DFT results

Q: What does DFT (r2SCAN) give for tetragonal ordered Ga₀.₈Al₀.₂N [No. 119] (pressure: 2 GPa)?
A: The directionally averaged lattice thermal conductivity κL at 300 K is 124.3 W/(m K), the lattice contribution to the thermal conductivity normal to the c axis at 300 K is 143.8 W/(m K) and the isotropic average of the lattice thermal conductivity tensor at 300 K in the absence of isotopic disorder is 141.3 W/(m K).

Task: estimate the DFT (r2SCAN) result for tetragonal VIr₃Al₂ [No. 123].
Answer: DOS near EF (about ±0.4 eV) 0.419 states/eV per atom and highest Γ-point phonon frequency of the simulation cell 403.4 cm-1